Task: estimate the HSE06 result for Ca on C's site in C in Fd-3m (charge +2, 2 unpaired electrons) (remark: rough, as its spin state depends on the k-points).
Answer: nearest-neighbor Ca–C distance 1.94 Å, radial force constant of the shortest Ca–C pair 20.2 eV/Å², calcium–carbon separation for the 2nd to 3rd closest neighbouring carbon atoms 1.97 Å, Ca–C stretching force constant for the 2nd to 3rd nearest C atoms 19.0 eV/Å², d(Ca–C) for the 4th nearest C atom 2.05 Å and k_stretch(Ca–C) for the 4th nearest C 16.9 eV/Å²